Calculated properties

ωB97X-D3(BJ) predicts that an intermediate of the gas-phase protolysis Ru(CH2CHCH2)2(cod) + HCl → Ru(CH2CHCH2)(cod)Cl + CH3CHCH2 (singlet, whose only reacting bonds are the old Ru-C and the new H-C; cod: 1,5-cyclooctadiene) has a r(H–C) for the bond made in the reaction of 1.21 Å and a bond order (Mayer) of the H–C bond formed on going from reactants to products of 0.62.
PW6B95-D3(BJ)//ωB97X-D3(BJ) predicts that the homogeneous gas reaction in which W(CO)₅ oxidatively adds GeH₄ to afford WH(GeH₃)(CO)₅ (remark: the same calculation in ωB97M-V missed its lab check on transition metals' reaction enthalpies; a species has a lower, rearranged form) has a reaction enthalpy ΔHr (298 K) of -56.4 kJ mol⁻¹.
HISS gives a normal Si-Si bond with an extra F atom near the interface of SiO₂ on the (001) face of relaxed Si₀.₂₅Ge₀.₇₅ (in the Si₀.₂₅Ge₀.₇₅, 0.7 Å away from interface 2) (remark: one site in one model; not checked against measurements) a binding energy Eb referenced to an isolated F atom, positive for a bound state, with the defect charge unchanged at 0 of 3.63 eV and an energy released on binding a free F atom when EF lies at the top of the Si₀.₂₅Ge₀.₇₅ valence band of 4.23 eV.
HSE06 on r2SCAN geometries gives Ga substituting for Si at the C-core vacancy-type Frank partial dislocation in SiC (space group P6₃mc, No. 186) (4H polytype, b = 1/4[0001], line direction ⟨11-20⟩, fault plane (0001), lowest-energy core found, one defect every 12.3 Å along the line) (remark: the same calculation in r2SCAN missed its lab check in Si; the clean core has a lower form, which was corrected for) a dislocation binding energy for a Fermi level 0.74 eV above the valence band maximum, positive if attractive of 2.39 eV and a dislocation binding energy for a Fermi level 2.27 eV above the valence band maximum, positive if attractive of 0.87 eV.